Calculated properties

r2SCAN+U gives ε-FeO(OH) (space group Pmn21) a formation energy of -1.48 eV atom⁻¹. As measured, FeO(OH) (goethite, Pnma) has a formation enthalpy of -133.85 kcal/mol (298 K).
r2SCAN gives Rh2SnGe (space group P21/c) an occupation n_4s per Ge atom of 1.4, a Ge 4s-band center vs. E$_F$ (occupied states) of -9.11 eV, an occupation n_4p per Ge atom of 2.6 and a Ge 4p-band center vs. E$_F$ (occupied states) of -3.76 eV.
r2SCAN+U predicts that BaCrWO6 (space group C2) has a hole eff. mass (15° from a) of 4.1 m₀, an effective hole mass parallel to b of 4.6 m₀ and a m$_h$* (15° from c*) of 13 m₀.
r2SCAN gives MnCoN$_2$ (space group I-42d, No. 122) a K$_0$ of 170 GPa.
r2SCAN+rVV10 predicts that Sn$_2$Eu$_5$As$_6$ (space group Pbam, No. 55) has a R(450 nm) of 38 %, a R(550 nm) of 35 %, a R(633 nm) of 35 % and a R(650 nm) of 35 %.
r2SCAN predicts that Au2HfGa (space group I4/mmm) has a R(450 nm) of 58 %, a R(550 nm) of 60 %, a R(633 nm) of 59 % and a R(650 nm) of 59 %.
r2SCAN+rVV10 predicts that Rb$_3$HCl$_2$ (space group P-3m1, No. 164) has a m$_e$* (∥ ab) of 0.50 m₀ and an effective electron mass in the c direction of 0.46 m₀.
r2SCAN predicts that Nb$_6$Ta$_5$Ti (space group Immm, No. 71) has an avg. Bader charge (Ti) of 0.98 e, an avg. Bader charge (Ta) of -0.20 e and an avg. Bader charge (Nb) of 0.00 e.
r2SCAN predicts that NbMnCoRu (space group F-43m) has a magnetic moment per atom of 1.26 μB per atom.
r2SCAN predicts that ZrK$_2$F$_6$ (space group C2/c, No. 15) has a shear modulus μ of 22.1 GPa, a tensile modulus of 57.3 GPa, a ν of 0.30, a crystal density of 3.64 g/cm³, a bulk modulus of elasticity of 45.9 GPa and a universal anisotropy index (5G_V/G$_R$ + K$_V$/K$_R$ − 6) of 0.76. In experiments on it, the density is 3.48 g/cm³ (298 K).
r2SCAN predicts that Y2MnPt3Al4 (space group P-4m2) has a Fermi-level DOS including spin-orbit effects of 0.51 per eV per atom and an atomization energy per atom with SOC of 5.14 eV atom⁻¹.
r2SCAN+rVV10 gives SrTlNaCl$_6$ (space group P-31c, No. 163) an electron band mass of 1.40 m₀.
HSE06 gives Bi$_2$SeCl$_2$ (space group C2/m, No. 12) a calculated band gap of 1.14 eV.
r2SCAN predicts that RbSF$_5$ (space group Pnma, No. 62) has a shear modulus μ of 6.5 GPa, a tensile modulus of 17.1 GPa, a ν of 0.32, a crystal density of 3.07 g/cm³, a bulk modulus of elasticity of 15.1 GPa and a universal anisotropy index (5G_V/G$_R$ + K$_V$/K$_R$ − 6) of 1.5.
r2SCAN+U gives KLi2NpBr6 (space group R3) a magnitude of the Np spin magnetic moment with spin-orbit coupling of 3.66 μB and a total spin mag. moment incl. SO coupling of 3.88 μB per formula unit.
r2SCAN gives Co$_5$TiY$_4$ (space group P4/mmm, No. 123) a ⟨V$_{Bader}$⟩(Y) of 15.4 Å^3, a ⟨V$_{Bader}$⟩(Ti) of 11.6 Å^3 and a ⟨V$_{Bader}$⟩(Co) of 21.5 Å^3.